Computed values

formula, system, functional, remark, reaction energy of the ligand's uptake [eV]
HfF4 surface with (100) orientation, "reaction Hf(NMe2)3* + F* + Ga(NMe2)3(g) → Hf(NMe2)4* + GaF(NMe2)2(g) at a top Hf atom (originally bonded to 6 F), 1.52 nm² cell", rev-vdW-DF2//r2SCAN+rVV10, not checked against measurements; a state may be metastable, -0.08
fluorinated In2O3(111) surface of the bixbyite phase at a F coverage of 3.4 nm⁻², "reaction In* + F* + SiI4(g) → InI* + SiFI3(g) at a top In atom (originally bonded to 3 O and 3 F), 1.78 nm² cell", HSE06-D3(BJ)//r2SCAN+rVV10, not checked against measurements, -1.34